| compound | case | method | remark | decrease in IR intensity per cell (single-line equivalent, matched by peak height) [km/mol] |
|---|---|---|---|---|
| α-cristobalite SiO2(101) with 4.9 single silanols per nm² | loss peak (mostly the O-H stretch of OH bonded to Al; the higher in wavenumber of 2 such) in the infrared difference spectrum (after less before, reacting groups only, field normal to the surface, 20 cm-1 line width) of the step Al-O-H* + HfCl4 → Al-O-HfCl3* + HCl (earlier: AlMe3 monomer binds at O-H and loses Me as CH4, then H2O replaces the grafted group's Me with OH, releasing CH4 (twice)), 1.6 nm² cell | r²SCAN+rVV10 | not checked against measurements; the product may have lower forms | 18 |